Calculated properties

According to binary-encounter-Bethe (BEB) theory on G0W0 levels//ωB97X-D3(BJ), gaseous SnF2(NH2)2 (name: diamidodifluorotin) (remark: not checked against measurements) has a total electron-impact ionization cross section at 100 eV of 10.7 Å², a total electron-impact ionization cross section at 200 eV of 9.08 Å², a total electron-impact ionization cross section at 500 eV of 5.62 Å² and a total electron-impact ionization cross section at 1000 eV of 3.48 Å².